Sc4O4S3 in Amm2 | r²SCAN | n(Sc 3d) per atom summed over filled states 1.3 | occupied Sc 3d band centre relative to the VBM -4.10 eV | n(O 2p) per atom summed over filled states 4.9 | occupied O 2p band centre relative to the VBM -4.10 eV | n(S 3p) per atom summed over filled states 4.5 | occupied S 3p band centre relative to the VBM -3.02 eV